Computed values

RbGeBr2I (P4/mmm) / PBE / hole conductivity effective mass (directional harmonic mean) 0.060 m0
LiAgS2 (Pnnm) / PET-OMAD-S (machine-learned potential) / average volume per atom 17.5 Å^3/atom
Ti4CN3 (Pmmm), at 6 gigapascals / PBEsol / a-axis lattice constant 2.968 angstrom / lattice parameter b 4.196 angstrom / unit-cell parameter c 11.88 angstrom / calculated density 5.511 g/cc / mean NN distance 2.091 angstrom / d_min(C–first shell) 2.085 angstrom
TaNbSe2S2I4, sheet, +1.5% uniaxial strain in its plane, at right angles to a shortest lattice vector / LDA / valence band maximum below the vacuum level 5.29 eV